Simulation summary

r²SCAN+rVV10//rev-vdW-DF2 run on H abstraction from HCOOH* forming COOH* and H* on Ir(111) functionalized with 1.9 acac per nm², 1.61 nm² cell, acac: acetylacetonate (remark: not checked against measurements) finished: energy change of the surface reaction, each species adsorbed on its own = -1.01 eV
rev-vdW-DF2//r²SCAN+rVV10 run on α-cristobalite SiO2(101) with 4.9 single silanols per nm², reaction O-H* + O-SiH3* → (O)2SiH2* + H2 (later ligand exchange; following O-H* + SiH3(NiPr2) → O-SiH3* + HNiPr2; the grafted Si is bonded to one O of the surface), 1.63 nm² cell (remark: not checked against measurements) finished: ΔE_rxn (to separated products) = -0.65 eV, reaction energy to the adsorbed products, before desorption = -0.70 eV, volatile by-product desorption energy = 0.06 eV
rev-vdW-DF2 run on I abstraction by adsorbed Al(N(CH3)2)2 from CuI* on Al/Cu-terminated η2-CuAl(001) (lattice axes ordered b < c < a), forming Al(N(CH3)2)2I* and Cu* (remark: this method puts whole depositions too far uphill) finished: energy change of the surface reaction, each species adsorbed on its own = 0.34 eV
optB88-vdW//rev-vdW-DF2 run on CH3CH(CH3)NC(CH2)NCH(CH3)CH3* dissociation to CH3CH(CH3)NC(CH)NCH(CH3)CH3* + H* on the CoSi2(110) surface exposing both Co and Si (remark: not checked against measurements) finished: energy change of the surface reaction, each species adsorbed on its own = -0.05 eV
HSE06-D3(BJ)//r²SCAN+rVV10 run on otherwise clean Si(001)-2×1, reaction F* + H* → HF(g) (recombinative desorption) at neighbouring atoms of two dimers in one row (Si-F and Ge-H), 2.36 nm² cell (remark: not checked against measurements; the reference surface relaxed to a lower form) finished: ΔE_rxn (to separated products) = 2.34 eV, reaction energy to the adsorbed products, before desorption = 2.27 eV, volatile by-product desorption energy = 0.07 eV
r²SCAN+rVV10//rev-vdW-DF2 run on reaction Ti(N(CH3)2)4* → Ti(N(CH3)2)3* + N(CH3)2* on Si/Ti-terminated C54-TiSi2(131) (axes a < b < c) (remark: this method puts whole depositions too far uphill) finished: energy change of the surface reaction, each species adsorbed on its own = -1.53 eV
optB88-vdW//rev-vdW-DF2 run on surface step RuF* + H* → Ru* + HF* on RuAl(110) terminated by both Al and Ru (remark: this method puts whole depositions too far uphill) finished: energy change of the surface reaction, each species adsorbed on its own = 1.47 eV
rev-vdW-DF2 run on the reaction SiH2I2* → SiH2I* + I* on Si-terminated tetragonal MoSi2(112) precovered with 3.6 (Cp) per nm², 1.65 nm² cell (remark: not checked against measurements; the layer rearranges into a higher form than its reference, and a lower one may exist; the search may have missed a lower arrangement of the layer) finished: energy change of the surface reaction, each species adsorbed on its own = 0.06 eV